Simulation summary

Task: estimate the r2SCAN+rVV10 result for tetragonal Cs2NbSeBr5 (I4mm).
Answer: 5p orbital population per Cs atom (occupied states) 6.0, occupied Cs 5p band center relative to the valence band maximum -6.93 eV, 4d orbital population per Nb atom (occupied states) 3.7, 4p orbital population per Se atom (occupied states) 4.4, occupied Se 4p band center relative to the valence band maximum -1.21 eV and 4p orbital population per Br atom (occupied states) 5.4

Task: estimate the r2SCAN result for BaZn4Ga2 (Cmmm).
Answer: 5p orbital population per Ba atom (occupied states) 5.9, DOS-weighted average of E − EF over occupied Ba 5p states -13.41 eV, 3d orbital population per Zn atom (occupied states) 10, DOS-weighted average of E − EF over occupied Zn 3d states -7.63 eV, 4s orbital population per Ga atom (occupied states) 1.5 and DOS-weighted average of E − EF over occupied Ga 4s states -6.36 eV